| Formula | Space group | Theory | Remark | Result |
|---|---|---|---|---|
| tetragonal SrCu₂Si₂ | I4/mmm | r2SCAN + spin-orbit coupling | not checked against measurements | squared Drude plasma frequency (ħω_p)² along a 29.6 eV²; ħ²ω_p² (Drude, E ∥ c) 42.2 eV² |
| tetragonal LuNi₂Ge₂ | I4/mmm | PBEsol | not checked against measurements | squared Drude plasma frequency (ħω_p)² along a 19.3 eV²; ħ²ω_p² (Drude, E ∥ c) 34.8 eV² |
| SrNi2Ge | P63/mmc | r²SCAN | not checked against measurements | squared Drude plasma frequency (ħω_p)² along a 42.0 eV²; ħ²ω_p² (Drude, E ∥ c) 2.68 eV² |
| L21 ScCu₂In | - | r²SCAN | not checked against measurements | square of the Drude plasma energy, (ħω_p)² 24.8 eV² |
| hexagonal YNi₄B | P6/mmm | PBEsol | not checked against measurements | squared Drude plasma frequency (ħω_p)² along a 7.96 eV²; ħ²ω_p² (Drude, E ∥ c) 24.0 eV² |
| tungsten aluminum boride MAB phase | - | r2SCAN + spin-orbit coupling | not checked against measurements | squared Drude plasma frequency (ħω_p)² along a 16.6 eV²; (ħω_p,b)² 3.90 eV²; ħ²ω_p² (Drude, E ∥ c) 9.48 eV² |
| B19 MoIr | Pmma | r2SCAN + spin-orbit coupling | not checked against measurements | squared Drude plasma frequency (ħω_p)² along a 39.9 eV²; (ħω_p,b)² 47.6 eV²; ħ²ω_p² (Drude, E ∥ c) 37.9 eV² |
| Re3N | P-6m2 | RPBE | not checked against measurements | squared Drude plasma frequency (ħω_p)² along a 29.7 eV²; ħ²ω_p² (Drude, E ∥ c) 48.9 eV² |
| B2 osmium monosilicide | - | r²SCAN | not checked against measurements | square of the Drude plasma energy, (ħω_p)² 38.7 eV² |
| C15 HfMo₂ | - | RPBE | not checked against measurements | square of the Drude plasma energy, (ħω_p)² 24.3 eV² |
| B2 ScAg | Pm3̄m | r2SCAN + spin-orbit coupling | not checked against measurements | square of the Drude plasma energy, (ħω_p)² 28.5 eV² |